[DFT (r2SCAN)] alpha-quartz SiO2 (P3221), Mg on Si's site next to N on O's site, in its lowest form at each charge (remark: the supercell may bias an open shell's anisotropy; not checked against measurements): dE_f/dε for biaxial strain in the (001) plane, tension positive, q = 0 = 102 meV/%, dE_f/dε for uniaxial stress ∥ [100] (ε > 0 in tension, q = 0, min. over orientations) = -82 meV/%, highest slope of formation energy vs. tensile strain among defect orientations, uniaxial stress along [100], charge 0 = 163 meV/%
[DFT (r2SCAN)] HfO2 (Pca21, orthorhombic), defect pair of substitutional La on the Hf site and substitutional Ta on the Hf site, energetically preferred configuration in each charge state (remark: the supercell may bias an open shell's anisotropy; not checked against measurements): dE_f/dε_∥ ((001) biaxial strain, tension positive, charge state -1, E_F = E_VBM) = -246 meV/%, slope of defect formation energy vs. tensile strain, uniaxial stress along [100], charge -1, Fermi level at the valence band edge = -60 meV/%
[HSEsol] rhombohedral LaAlO3 (R-3c), F on O's site next to Mg on Al's site, in its lowest form at each charge (remark: rough, as the host's stress is far from linear; the supercell may bias an open shell's anisotropy; not checked against measurements): dE_f/dε_∥ ((001) biaxial strain, tension positive, charge state +2, E_F = E_VBM) = -253 meV/%, strain derivative of the defect formation energy for uniaxial stress along [100] (tensile strain positive), charge state +2, E_F at the VBM, minimum over defect orientations = -74 meV/%, max ∂E_form/∂ε for [100] uniaxial stress, tension positive, maximum taken over orientations, charge state q = +2, ε_F = VBM = -17 meV/%
[DFT (r2SCAN)] sapphire (Al2O3), defect pair of substitutional Ca on the Al site and substitutional Si on the Al site, energetically preferred configuration in each charge state (remark: the supercell may bias an open shell's anisotropy; not checked against measurements): dE_f/dε_∥ ((001) biaxial strain, tension positive, charge state +1, E_F = E_VBM) = -184 meV/%, strain derivative of the defect formation energy for uniaxial stress along [100] (tensile strain positive), charge state +1, E_F at the VBM, minimum over defect orientations = -90 meV/%, max ∂E_form/∂ε for [100] uniaxial stress, tension positive, maximum taken over orientations, charge state q = +1, ε_F = VBM = -47 meV/%
[DD-r²SCAN] ordered Hf0.5Zr0.5O2 (Pc, monoclinic), defect pair of substitutional F on the O site and substitutional Ta on the Hf site, chemically ordered alloy, most stable configuration at every charge state (remark: the pair may not be bound; the supercell may bias an open shell's anisotropy; not checked against measurements): dE_f/dε_∥ ((001) biaxial strain, tension positive, charge state +1, E_F = E_VBM) = 26 meV/%, slope of defect formation energy vs. tensile strain, uniaxial stress along [100], charge +1, Fermi level at the valence band edge = -5 meV/%
[DFT (r2SCAN)] MgO (Fm-3m, cubic), defect pair of substitutional Ga on the Mg site and substitutional N on the O site, energetically preferred configuration in each charge state (remark: the pair may not be bound; the supercell may bias an open shell's anisotropy; not checked against measurements): minimum dE_f/dε over defect orientations for biaxial tensile strain in the (001) plane, q = +2, E_F at the VBM = -95 meV/%, max. slope of formation energy vs. (001) biaxial tensile strain across orientational variants of the defect, q = +2, E_F = VBM = -66 meV/%, strain derivative of the defect formation energy for uniaxial stress along [110] (tensile strain positive), charge state +2, E_F at the VBM, minimum over defect orientations = -45 meV/%, max ∂E_form/∂ε for [110] uniaxial stress, tension positive, maximum taken over orientations, charge state q = +2, ε_F = VBM = -31 meV/%
[hybrid DFT (HSE06)] rutile SnO2 (P42/mnm), Cd on Sn's site, in its lowest form at each charge (remark: the supercell may bias an open shell's anisotropy; not checked against measurements): dE_f/dε for biaxial strain in the (001) plane, tension positive, q = 0 = -40 meV/%, slope of defect formation energy vs. axial tensile strain, uniaxial stress in the [100] direction, q = 0 = -8 meV/%
[DFT (r2SCAN)] monoclinic ZrO2 (P21/c), Nb on Zr's site next to Sr on Zr's site, in its lowest form at each charge (remark: the pair may not be bound; the supercell may bias an open shell's anisotropy; not checked against measurements): dE_f/dε_∥ ((001) biaxial strain, tension positive, charge state -3, E_F = E_VBM) = -336 meV/%, slope of defect formation energy vs. tensile strain, uniaxial stress along [100], charge -3, Fermi level at the valence band edge = -195 meV/%